DFT results

Task: estimate the LDA+U result for N substituting for O (next to 2 Zr) in ZrTiO4 (Pmc21) (1 in 16) (remark: doubtful).
Answer: net spin moment of the cell 1 μB and largest spin moment on one atom 0.842 μB

Task: estimate the PW91 result for a neutral Sb monovacancy (site 3 of 3) in Al6P2AsSb3 (Pmm2, orthorhombic) (48-atom cell) (remark: doubtful: the moment doesn't fit the electron count, so bands are partly filled on this k-mesh).
Answer: net spin moment of the cell 0.834 μB and largest spin moment on one atom 0.046 μB

Q: What does DFT-PBEsol give for a neutral native N interstitial in AlSc3YN5 (Cm, monoclinic) (50-atom cell) (remark: doubtful)?
A: The net spin moment of the cell is 0.112 μB and the largest spin moment on one atom is 0.014 μB.

Q: What does DFT-PBEsol give for Sn substituting for Ta (site 2 of 2) in NaLiTa2O6 (R3) (1 in 8) (remark: doubtful)?
A: The net spin moment of the cell is 0.997 μB and the largest spin moment on one atom is 0.094 μB.

Task: estimate the DFT-PBE result for a neutral N interstitial in willemite-II Si3N4 (I-43d) (28-atom cell).
Answer: net spin moment of the cell 1 μB and largest spin moment on one atom 0.388 μB

Q: What does SCAN give for a neutral native C interstitial in SnSi7C8 (Pm, monoclinic) (32-atom cell)?
A: The net spin moment of the cell is 1.969 μB and the largest spin moment on one atom is 0.416 μB.

Task: estimate the DFT-PBEsol result for a Ti-on-Lu substitution in NaCl-type lutetium monosulfide (1 in 16) (remark: doubtful).
Answer: net spin moment of the cell 0.761 μB and largest spin moment on one atom 0.578 μB

Task: estimate the DFT-PBEsol result for a N-on-C substitution (site 6 of 8) in HfSi7C8 (Pm, monoclinic) (3.12% N) (remark: doubtful: the moment doesn't fit the electron count, so bands are partly filled on this k-mesh).
Answer: net spin moment of the cell 0.657 μB and largest spin moment on one atom 0.022 μB